r2SCAN+rVV10 run on clean Si(001)-2×1, band of the skeletal bend at C bonded to four Si (mixed with the motion of the slab's own bonds; symmetric Si-C stretch of C bonded to four Si; one mode per cell) at the reacting site after the step SiH2Cl2(g) → SiHCl2* + H* (at the two atoms of one dimer (bare Si and bare C)), 2.4 nm² cell (remark: the product may have lower forms) finished: weight of the assigned motion in the band = 36 %
r2SCAN+rVV10 run on β-Si3N4(0001) with surface densities of 6.0 nm⁻² for NH2 and 6.0 nm⁻² for NH, band of the umbrella of SiH3 bonded to N (mixed with the antisymmetric deformation of SiH3 bonded to N; one mode per cell) at the reacting site after the step N-H* + SiH3(NiPr2) → N-SiH3* + HNiPr2, 1.5 nm² cell (remark: the product may have lower forms) finished: weight of the assigned motion in the band = 64 %
r2SCAN+rVV10 run on clean AlN(10-10), band of the rock of NH2 bonded to Al and N (mixed with the twist of NH2 bonded to Al and N; one mode per cell) at the reacting site after the step N2H4(g) → N2H3* + H* (at two bonded surface atoms (bare Al and bare N)), 1.2 nm² cell (remark: the product may have lower forms) finished: weight of the assigned motion in the band = 58 %
r2SCAN+rVV10 run on hydroxylated monoclinic HfO2(-111) with terminal OH, bridging OH and H2O densities of 2.3, 2.3 and 2.3 nm⁻² respectively, band of the bend of OH bonded to Hf (3 modes per cell), 1.3 nm² cell finished: weight of the assigned motion in the band = 65 %
r2SCAN+rVV10 run on α-cristobalite SiO2(101) with a single-silanol density of 4.9 nm⁻², band of the rock of CH3 bonded to C (mixed with the C-C stretch of CH3 bonded to C; the 3rd highest in wavenumber of 4 such; 6 modes per cell) at the reacting site after the step O-H* + Mo(NtBu)2(NMe2)2 → O-Mo(NtBu)2(NMe2)* + HNMe2, 1.6 nm² cell (remark: the product may have lower forms) finished: weight of the assigned motion in the band = 73 %
r2SCAN+rVV10 run on H–Ge(100)(2×1) with one Ge–H bond per dimer atom, band of the umbrella of CH3 bonded to C (mixed with the wag of CH2 bonded to C and N; 3 modes per cell) at the reacting site after the step Ge-H* + Hf(NEtMe)4 → Ge-Hf(NEtMe)3* + HNEtMe, 1.3 nm² cell (remark: the product may have lower forms) finished: weight of the assigned motion in the band = 61 %
r2SCAN+rVV10 run on hydroxylated alpha-Al2O3 (0001) carrying 15.3 × 10¹⁴ bridging OH/cm², band of the rock of CH3 bonded to Si (mixed with the bend of OH bonded to two Al; the highest in wavenumber of 3 such; 4 modes per cell) at the reacting site after the step O-H* + SiMe3(NMe2) → O-SiMe3* + HNMe2, 1.4 nm² cell (remark: the product may have lower forms) finished: weight of the assigned motion in the band = 57 %
r2SCAN+rVV10 run on bare Mo(110) surface, band of the rock of CH3 bonded to C (mixed with the C-C stretch of CH3 bonded to C; the lower in wavenumber of 2 such; one mode per cell) at the reacting site after the step EtSH → SEt* + H* (EtSH dissociates at a bond to H), 1.1 nm² cell (remark: the product may have lower forms) finished: weight of the assigned motion in the band = 56 %